Computed values

cubic Al₂Pt in Fm3̄m, free-standing 0.42 nm thick (110) film, thickness of 2 atomic planes by PBEsol + non-self-consistent spin-orbit coupling on rescaled r2SCAN geometries => N(EF) 0.844 states/(eV atom)
H at a subsurface interstitial site of Ru(101̄0), energetically most favourable site 2.15–4.3 Å into the slab, at 1.4 H atoms per square nanometre by RPBE on rescaled rev-vdW-DF2 geometries => hydrogen absorption energy E_abs referenced to gas-phase 1/2 H₂ (negative values are exothermic) 0.47 eV
clean Rh(111), band of the symmetric Rh-Al stretch of Al bonded to two C and three Rh (mixed with the motion of the slab's own bonds; one mode per cell) at the reacting site after the step AlMe3 → AlMe2* + Me*, supercell cross-section 1.0 nm² by r2SCAN+rVV10 (remark: such values missed their lab check in r2SCAN+rVV10; the product may have lower forms) => harmonic vibrational wavenumber ν̃ 312 cm⁻¹, harmonic wavenumber with deuterium substituted for hydrogen 296 cm⁻¹
m-HfO₂, nearest-neighbor Sn_Hf–Sr_Hf pair, charge -1, spin 1/2, about C1 symmetry, nucleus: Sn with 6 O at 1.99 to 2.14 Å, part of the defect, 2.78 Å from the atom with the most spin by hybrid DFT (HSE06) (remark: this charge is never the stable one; the isotropic part lacks core polarization) => principal ¹¹⁹Sn hyperfine coupling constant of smallest magnitude 106 MHz, intermediate-magnitude principal value of the ¹¹⁹Sn hyperfine tensor 109 MHz, largest-magnitude ¹¹⁹Sn A-tensor principal component 122 MHz
homogeneous gas-phase silylation step SiH₃N(CH₃)₂ + Si₂Cl₆ → CH₃N(CH₃)SiH₂SiCl₃ + SiHCl₃ by PBE0-D3(BJ)//ωB97X-D3(BJ) (remark: not checked against measurements) => ΔHr(T = 298 K) -12.1 kJ/mol
(1̄11)-oriented HfF₄ surface, reaction Hf(hfac)3* + F* → Hf vacancy + HfF(hfac)3(g) at a top Hf atom (originally bonded to 6 F), 1.78 nm^2 surface supercell by HSE06-D3(BJ)//r2SCAN+rVV10 (remark: not checked against measurements; a state may be metastable) => desorption energy of the volatile etch product 2.46 eV
the reaction SiH3Cl* → SiH3* + Cl* on Si-terminated NbSi2(10-12) precovered with 6.5 Br per nm², 1.53 nm² cell by r2SCAN+rVV10//rev-vdW-DF2 (remark: the same calculation in rev-vdW-DF2 missed its lab check on clean surfaces' barriers; the surface itself rearranges; only an estimate, as no saddle converged; it binds differently on the clean surface) => TS energy shift, covered minus clean surface, gas-referenced 1.59 eV
zero-bias MIM junction of FE ZrO₂(001) (Pca2_1) with Mo(110) on both sides, 8 cation planes thick, bcc Mo strained to fit the film, abrupt single-domain model, polarization counted from cubic fluorite, with 1/2 O added and 1/2 H added for each outermost cation at its top interface by PBEsol on r2SCAN+rVV10 geometries (remark: not checked against measurements; such voltages were far off in lab checks, mostly with the wrong sign) => built-in bias from the top-minus-bottom electron barrier difference at zero electric displacement -0.09 V
amorphous gallium zinc oxide with an atomic Ga:Zn ratio of 1:1, O atom (bonded to 2 Ga and 1 Zn at 1.84 to 1.95 Å), quenched structure 4, no defects by LAK on r2SCAN geometries (remark: such values missed their lab check; a learned potential made the glass) => ¹⁷O NMR quadrupolar coupling parameter C_Q 4.28 MHz
4H-SiC in P6₃mc, point defect Be_Si, 4H polytype, charge -1, spin 1/2, on the hexagonal site of Si, about Cs symmetry, nucleus: Si with 4 C at 1.86 to 1.90 Å, 1.86 Å from the atom with the most spin by hybrid DFT (HSE06) => atomic spin population (Voronoi partitioning) 0.004 electrons, s-orbital spin population in the atom's PAW sphere -0.003 electrons, p-orbital spin population in the atom's PAW sphere -0.007 electrons, d-orbital spin population in the atom's PAW sphere 0.009 electrons
cyclo[CH₂CHCHCH₂CHCHCHCH]* on Al/Cu-terminated θ CuAl₂ (101) by optB88-vdW//rev-vdW-DF2 (remark: the same calculation in rev-vdW-DF2 missed its lab check; the surface itself rearranges) => chemisorption or physisorption energy (negative if bound) -1.07 eV, ΔE_form (ref. CH₄(g) and H₂(g)) 8.29 eV
Ir interstitial in a-GeSe₂, averaged over the lowest-energy site in each cell by DD-PBE0 on r2SCAN geometries (remark: not checked against measurements; a learned potential made the glass; the guest binds to a flaw of the glass in some cells) => (+1/0) level relative to the valence band maximum 1.03 eV, (0/−1) level relative to the valence band maximum 1.06 eV
gas-phase reaction of MoO₂F₂ with HN(CH₃)₂ giving MoO₂(N(CH₃)₂)F and HF by ωB97X-D3(BJ) => Mo–F bond distance (reacting bond, first reactant) 1.84 angstrom, MBO of the reacting Mo–F bond in reactant 1 0.82, Hirshfeld partial charge on the Mo atom of the first reactant 1.10 e, H–N bond length (reacting bond, second reactant) 1.01 angstrom, H–N Mayer bond order in the second reactant (reacting bond) 0.98
a single Fe adatom on Pd(100) by transition-state theory on RPBE with PBEsol's prefactor (remark: the same calculation in r2SCAN+rVV10 missed its lab check on barriers; the slab's magnetism may be an artefact; the prefactor is assumed, and may be tenfold off) => Γex per path for adatom exchange with a surface atom at 25 °C 8000 s⁻¹, Γex per path for adatom exchange with a surface atom at 100 °C 450000 s⁻¹, Γex per path for adatom exchange with a surface atom at 250 °C 4.4e+07 s⁻¹, Γex per path for adatom exchange with a surface atom at 400 °C 5.6e+08 s⁻¹
alpha-quartz SiO2 in P3221, As on Si's site next to C on O's site, net spin 0 μB at charge +1 and 1 μB at charge 0 by HISS (remark: it has rearranged away from the named sites; the same atoms are lower as another defect) => total mass-weighted distortion ΔQ (+1/0) 2.57 amu^½ Å, maximum displacement of any atom between the q = +1 and q = 0 geometries 0.29 angstrom
α-Al₂O₃, nearest-neighbor La_Al–La_Al pair, charge +1, spin 1/2, about C1 symmetry, nucleus: Al with 6 O at 1.85 to 1.99 Å, 1.87 Å from the atom with the most spin by hybrid DFT (HSE06) => ²⁷Al quadrupolar coupling constant 2.50 MHz, asymmetry parameter of the electric-field-gradient (EFG) tensor 0.76, atomic spin population (Voronoi partitioning) -0.006 electrons, s-orbital spin population in the atom's PAW sphere -0.001 electrons, p-orbital spin population in the atom's PAW sphere -0.003 electrons, d-orbital spin population in the atom's PAW sphere -0.001 electrons